First-principles data

Compound  Symmetry  Functional  Remark  Result  experiment
fluorite-type PtIn₂  -  PBEsol  doubtful  ρ 10.96 g/cm^3  density = 10.94 g/cm³ (damiaoite, given as specific gravity)
SnCd₃Hf₄O₁₂  Im3̄, cubic  PBEsol  -  ρ 8.929 g/cm^3; average distance from each atom to its closest neighbor 2.137 Å; cell parameter a 7.972 Å; avg. NN distance at the Cd site (4 neighbors) 2.249 Å  -